First-principles data

Q: What does r2SCAN+U+rVV10 give for trigonal molybdenum(IV) chloride in P-31m, #162?
A: The mean electron effective mass is 13.00 m_e.

Q: What does r2SCAN+rVV10 give for triclinic C18H28CuF2N4O6 in P-1, #2?
A: The volume is 9 Å³/atom.